Within RPBE//rev-vdW-DF2, VF5 in Pnma, no. 62 (remark: not checked against measurements; has imaginary modes) is found to have a harmonic enthalpy of formation at 298 K (from solid V and F2 gas at 1 bar) of -2.612 eV/atom.

Within DD-r2SCAN, zinc on the magnesium site in MgO (lowest-energy structure taken separately for each charge) (remark: not checked against measurements) is found to have an isotropic principal value of the elastic dipole (positive if it expands the crystal) (charge 0) of 1.0 eV.

Within HSE06 on r2SCAN+rVV10 geometries, a slab model of the tetragonal Hf0.5Zr0.5O2 (100) surface (P42/nmc, free-standing, 8 cation layers) (Miller indices referred to a 3.6 × 3.6 × 5.2 Å cell, alternating Hf and Zr planes, under +1.5% biaxial strain, clean surfaces) (remark: not checked against measurements; the film left that phase as it relaxed, and what it became depends on the search) is found to have an excess energy per surface area (mean of both faces, relative to the equally strained crystal) of 1.164 J/m², an energy relative to the bulk monoclinic (P21/c) phase without strain of 483.5 meV per cation and a magnitude of the difference between its faces' vacuum levels of 0.00 eV.

H2S on W(110) precovered with 0.5 ML O in threefold hollow sites, (2×1) cell (coverage 0.88 per nm², reacted: split into SH (on W) and H (on W), 1 S-H bond opened) was studied in rev-vdW-DF2 (remark: not checked against measurements; other products may be lower), where its reactive adsorption energy from the gas (negative if exothermic) equals -1.90 eV.